DFT results

When *AlH(CH₃)₂F + *TaF₄ → *Al(CH₃)₂F + *TaHF₄ on Al-terminated Al₃Ta(110) is calculated with RPBE//rev-vdW-DF2 (remark: no saddle, as the path falls straight to the products), the barrier along the proposed path, relative to the separately adsorbed reactants is 0.66 eV.

We ran optB88-vdW//rev-vdW-DF2 on *Al(CH₃)₂Cl + *RuCl₂(CO)₃ → *Al(CH₃)₂Cl₂ + *RuCl(CO)₃ on Al-terminated RuAl(100) (remark: the same calculation in rev-vdW-DF2 missed its lab check; close to its periodic image, so may depend on the cell's size; no saddle, as the path falls straight to the products) and found that its barrier along the proposed path, relative to the separately adsorbed reactants is 0.14 eV.

When the reaction CuI* + BH2* → Cu* + BH2I* on Cu(111) is calculated with optB88-vdW//rev-vdW-DF2 (remark: the same calculation in rev-vdW-DF2 missed its lab check; no saddle was found on the path; a reactant or product has no intact minimum), the barrier along the proposed path, relative to the separately adsorbed reactants is 0.24 eV.

When the bimolecular surface reaction of MoO₂I₂ and BH₂ adsorbates to MoO₂I and BH₂I adsorbates on the (110) face of molybdenum is calculated with r2SCAN+rVV10//rev-vdW-DF2 (remark: the same calculation in rev-vdW-DF2 missed its lab check; no saddle, and the path may rise further; a reactant or product has no intact minimum), the barrier along the proposed path, relative to the separately adsorbed reactants is 1.68 eV.

When the surface reaction hfac(ads) + CH₃OH(ads) → Hhfac(ads) + CH₃O(ads) on Rh(111) (Hhfac: hexafluoroacetylacetone (enol), hfac: hexafluoroacetylacetonate) is calculated with optB88-vdW//rev-vdW-DF2 (remark: the same calculation in rev-vdW-DF2 missed its lab check; a lower minimum lies just before the saddle; no saddle was found on the path), the barrier along the proposed path, relative to the separately adsorbed reactants is 0.13 eV.

We ran optB88-vdW//rev-vdW-DF2 on the formation of Mo(NH₂)* and HI* from Mo(NH₂)I* and H* on the (001) facet of β-Mo₂N terminated by both molybdenum and nitrogen (remark: the same calculation in rev-vdW-DF2 missed its lab check; the program warned about an electronic state; a much lower path may exist; no saddle, and the path may rise further) and found that its barrier along the proposed path, relative to the separately adsorbed reactants is 3.31 eV.

When the step in which adsorbed ScCl₃ and adsorbed H react to give adsorbed ScCl₂ and adsorbed HCl on Al/Sc-terminated Al₃Sc(111) is calculated with rev-vdW-DF2 (remark: this method missed its lab check; no saddle, and the path may rise further), the barrier along the proposed path, relative to the separately adsorbed reactants is 2.46 eV.

We ran RPBE//rev-vdW-DF2 on the reaction Ru(MeCp)* + O* → Ru(cyclo[C(CH2)CHCHCHCH])* + OH* on Ru(0001) (remark: no saddle was found on the path) and found that its barrier along the proposed path, relative to the separately adsorbed reactants is 1.56 eV.